crystal; system; theory; remark; fraction of the band's vibrational character from the assigned motion [%]
α-cristobalite SiO2(101) with 4.9 single silanols per nm²; "band of the skeletal bend at CH bonded to two C and Hf (mixed with the skeletal bend at Hf bonded to 11 C and O; the highest in wavenumber of 3 such; 2 modes per cell) at the reacting site after the step O-H* + Hf(MeCp)2Me(OMe) → O-Hf(MeCp)2Me* + MeOH, 1.6 nm² cell"; r²SCAN+rVV10; the product may have lower forms; 58